At the DFT-r2SCAN level, CuIrMg2O6 (P1) shows a me* of 3.50 m_0.